Computed values

Crystal & Symmetry & Case & experiment & Functional & Remark & Electron band mass [mₑ] \\
\hline
HfO$_{7}$TiY$_{2}$ & Cm & biaxial ε$_{∥}$ = +0.5%, (100) plane & - & DFT (PBEsol) & doubtful: the k-points may have missed a band edge, or a crossing of bands & 4.06 \\
indium(III) chloride & - & two-dimensional structure & - & rSCAN & - & 0.83 \\
Al$_{4}$SSe$_{3}$ & P3m1 & - & - & DFT-LDA & - & 0.47 \\
molybdenum(VI) oxide & - & two-dimensional structure & - & DFT-LDA & - & 0.57 \\
MoO$_{12}$W$_{3}$ & R$\bar{3}$ & biaxial ε$_{∥}$ = +2%, (11$\bar{2}$0) plane & - & DFT (PBE) & doubtful & 0.24 \\
cesium sodium yttrium chloride & P4/mmm & at 8 GPa & - & DFT-LDA & - & 0.94 \\
La$_{2}$Na$_{2}$O$_{10}$Ti$_{3}$ & I4/mmm & at 2 GPa & - & DFT (PBEsol) & - & 0.58 \\
PtS$_{7}$SeSn$_{3}$ & R3m & under uniaxial strain of +1% in the [0001] direction & - & DFT (PBEsol) & doubtful & 0.50 \\
C$_{5}$GeSi$_{4}$ & R3m & - & - & GFN1-xTB (tight binding) & - & 0.57 \\
Hf2ZrTiS8 & P2/m & +3.38% shear strain between [010] and [001] & - & PBE+D3(BJ) & doubtful & 0.57 \\
2H-tungsten diselenide & - & ε = +2% along [1$\bar{1}$00], all other strain components zero & - & GFN1-xTB (tight binding) & doubtful & 0.65 \\
Ge$_{5}$N$_{8}$Si & F$\bar{4}$3m & (001) in-plane biaxial strain of -3%, no out-of-plane cell relaxation & - & DFT (PBE) & - & 0.37 \\
MoSSe & P6$_{3}$mc & under uniaxial strain of +0.8% in the [1$\bar{1}$00] direction & - & GFN1-xTB (tight binding) & doubtful: it relaxed to a cell whose proportions differ from the given one's by over 8% & 0.87 \\
S$_{2}$Se$_{3}$TeZn$_{6}$ & Cm & - & - & DFT (PBEsol) & - & 0.11 \\
chalcopyrite copper gallium telluride & I$\bar{4}$2d & - & - & PBEsol+D3 & - & 0.05 \\
27R-silicon carbide & - & - & SiC (α, P63mc): electron mass 0.6 m_e (averaged effective mass) & DFT-LDA & - & 0.39 \\